NbCuSe2 in P63mc, (11-20) surface, 5.3 Å film by DFT (r2SCAN) → computed energy gap 0.00 eV
HfNb₆Mo₂, (001)-oriented slab, roughly 9 angstroms thick, using the ordered phase's crystallographic axes, outermost niobium atoms replaced by titanium by DFT (r2SCAN) → density of states within about 0.2 eV of the Fermi energy 0.968 states/eV per atom